Simulation summary

Q: What does transition-state theory with Eckart tunneling on PW6B95-D3(BJ)//ωB97X-D3(BJ) give for the gas-phase silylation NiCp(NO) + SiH4 → Ni(SiH3)(NO) + CpH (remark: not checked against measurements; spin-contaminated)?
A: The log10 of the rate constant in cm³ molecule⁻¹ s⁻¹ (100 °C, high-pressure limit) is -34.7, the log10 of the rate constant in cm³ molecule⁻¹ s⁻¹ (200 °C, high-pressure limit) is -29.8, the log10 of the rate constant in cm³ molecule⁻¹ s⁻¹ (300 °C, high-pressure limit) is -26.5 and the log10 of the rate constant in cm³ molecule⁻¹ s⁻¹ (400 °C, high-pressure limit) is -24.2.

Q: What does HSE06 give for Bi<sub>In</sub> in zinc blende indium phosphide (most stable geometry for each charge state)?
A: The isotropic principal value of the elastic dipole (positive if it expands the crystal) (charge +1, Fermi level at the valence band top) is 5.6 eV.

Q: What does HSE06 give for P<sub>O</sub> in tetragonal barium titanate (lattice site of multiplicity 1 and Wyckoff letter b, bonded to 2 Ti, bond lengths averaging 2.05 Å) (remark: the perfect host is probably unstable at 0 K; this charge state isn't settled)?
A: The distance from the P atom to its nearest neighbour, O (charge +7) is 1.53 Å and the displacement of the P atom from the lattice site (charge +7) is 1.46 Å.

Task: estimate the r²SCAN ΔSCF on r²SCAN+rVV10 geometries result for a surface N atom (bonded to 5 Ta, and to Mg of the adsorbate; 0.5 Å below the adsorbate-free surface's top heavy atom) beside intact adsorbed MgCp2 on clean c-TaN(100) with a distorted structure (adsorbate coverage of 0.65 per nm²) (remark: its lab check passed, but had no case like this; the thin slab distorts; the surface is metastable, as it has a lower form; partly dissociated, with a bond stretched by over 18%; the slab is probably too thin, so it may be 0.4 eV off).
Answer: core-level N 1s binding energy (from the Fermi level, calibrated to one measured line) 397.54 eV, core-level N 1s binding-energy shift (relative to the substrate's own line) -0.89 eV, initial-state part of the N 1s shift (relative to the substrate's own line) -0.92 eV and final-state (screening) part of the N 1s shift (relative to the substrate's own line) 0.03 eV

Q: What does rev-vdW-DF2 give for the sublimation 2 BiF5(s) → Bi2F10(g) (chain structure, space group I4/m, 1 formula unit per primitive cell) (remark: this method missed its lab check on differences between like compounds; the crystal's bond lengths may be wrong, to judge by measurements)?
A: The change in zero-point energy on sublimation is -1.5 kJ/mol.

Q: What does HSE06 on r²SCAN geometries give for an In atom (neighbours O at 2.06, 2.10, 2.12, 2.14 and 2.32 Å; nearest metal In at 3.16 Å; 2.47 Å from the defect) at an O vacancy (charge +2; the missing O was bonded to 3 In; nearest metals In at 2.3 Å, In at 2.5 Å, In at 2.8 Å, In at 3.2 Å and In at 3.2 Å) in amorphous In-Zn oxide (In:Zn = 5:1) (remark: such values missed their lab check, which had only other elements; a learned potential made the glass)?
A: The quadrupole coupling C_Q of ¹¹⁵In is 175 MHz and the field-gradient asymmetry η is 0.71.

Task: estimate the DLPNO-CCSD(T)/CBS//B3LYP-D4 plus ωB97M-V/SMD solvation result for the arsenic-doped silicon cluster model SiF<sub>3</sub>–AsH<sub>2</sub> undergoing Si–As bond cleavage by OH⁻ (aq) (explicit solvation by 3 further H2O, 1 mol dm⁻³ etchant, by an associative mechanism) (remark: this method missed its lab check; no saddle was found, so a constrained structure stands in for it).
Answer: Gibbs energy of the first transition state relative to the separated reactants (Si-O forms and H transfer, 25 °C) 42.1 kJ/mol

Q: What does r2SCAN give for a Ga atom (bonded to 5 O; 3.44 Å from the defect) at an O vacancy holding one H (charge +1; as H on metal; the missing O was bonded to 1 In and 2 Ga; nearest metals Ga at 2.1 Å, In at 2.5 Å, Ga at 2.6 Å, Ga at 3.2 Å and Ga at 3.4 Å) in amorphous In-Ga-Zn oxide (In:Ga:Zn = 1:4:1) (remark: such values missed their lab check; a learned potential made the glass; the sign means little, as η is near 1)?
A: The quadrupole coupling C_Q of ⁷¹Ga is -15.2 MHz and the field-gradient asymmetry η is 0.91.